DFT results

1. Bi2FeAlO6 (R-3), neutral Fe-on-Bi antisite, 40-atom cell: PBEsol (remark: not the ground state) net spin moment of the cell 25 μB, largest spin moment on one atom 3.874 μB
2. alpha-cristobalite SiO2 (P41212), (001) surface, 12.3 Å film: PET-MAD-S 1.6 (machine-learned potential) surface energy 2.17 J/m2 [experiment: SiO2 (amorphous, fused silica): mean surface energy 0.3 J/m² (approximate, solid-vapour)]
3. Al4CO4 (Cmc21), As atom occupying an Al lattice site (site 3 of 3), 1 in 16: PBEsol calculated widest gap near the Fermi level 3.158 eV, calculated gap between filled and empty levels 3.158 eV
4. NaLiZnSe2 (C2/m), (110) face, 3.8 Å film: HSE06 ionization potential 5.82 eV
5. Hf3Zr3GaBi2 (P-62m), (10-10) face, 19.7 Å film: HSE06 work function 3.56 eV
6. Ca2Ir4InGe3 (C222): HISS density of states within about 0.4 eV of the Fermi level 0.300 states/eV per atom
7. tetragonal SrTiO3 (I4/mcm), Si atom occupying an O lattice site (4-fold site), 1 in 24: LDA+U net spin moment of the cell 2 μB, largest spin moment on one atom 0.460 μB
8. ordered BiOBr0.5I0.5, neutral I-on-Br antisite defect in a sheet, 24-atom cell: PBEsol (remark: doubtful) ionization potential 6.37 eV
9. AgAlO2 (I-42d), (110) face, 8.7 Å film: r2SCAN electron affinity 4.66 eV
10. Fe5Co3B8 (Pm), neutral Fe monovacancy (site 3 of 5), 32-atom cell: PBEsol density of states within about 0.4 eV of the Fermi level 0.665 states/eV per atom, spin polarisation near the Fermi level -44.42 %, net spin moment of the cell 8.425 μB, largest spin moment on one atom 0.999 μB
11. MnCo3Se4 (P-43m): r2SCAN lattice constant a 5.619 Å
12. Ir3Si (I4/mcm), Ge atom occupying a Si lattice site, 25% Ge: optPBE-vdW density of states within about 0.4 eV of the Fermi level 0.657 states/eV per atom
13. NiAgCu12Ge2 (Imm2): r2SCAN volume 12.2 Å³/atom
14. RuPt7Al8 (Pm-3m): LAK refractive index at 193 nm 2.287, extinction coefficient at 193 nm 1.637
15. PtAgCu2 (I4/mmm), Ni substituting for Cu, 1 in 16: r2SCAN lattice constant a 4.055 Å, lattice constant c 6.707 Å, mean distance from the doped site to its 12 nearest neighbours 2.701 Å, change in volume per atom -0.285 %
16. Zr2NiZn3, (10-10) thin film, about 9 Å thick (on the ordered crystal's own axes), with Ag for the outermost Zn: HSE06 magnetic moment 0.38 μB/atom
17. ordered Mg0.375Cd0.375Zn0.25O (Amm2): DD-r2SCANH calculated widest gap near the Fermi level 2.936 eV, calculated gap between filled and empty levels 2.936 eV
18. NaAgGaAlO4 (I-4): CAM-B3LYP (remark: doubtful: the cell and its end members may not have kept one structure) energy of mixing from Ag2GaAlO4 and Na2GaAlO4 in the I-4 structure -1.502 meV/atom
19. BaSr2Ag6 (P6/mmm), Li substituting for Ag, 1 in 18: optPBE-vdW density of states within about 0.4 eV of the Fermi level 0.424 states/eV per atom
20. fluorite-type CoSi2, Ir atom occupying a Co lattice site, 1 in 8: PBEsol substitution energy 0.28 eV
21. La5Sn2O12 (C2/m): mBEEF density of states within about 0.4 eV of the Fermi level 0.859 states/eV per atom
22. δ′-Ti2N (I41/amd): PBEsol density of states within about 0.4 eV of the Fermi level 0.471 states/eV per atom
23. La2Pd3AgP4 (C222): optB86b-vdW density of states within about 0.4 eV of the Fermi level 0.348 states/eV per atom
24. RuRh2Pt6 (C2/m): optPBE-vdW (remark: doubtful: it includes the strain energy of another functional's geometry) formation energy 0.02 eV/atom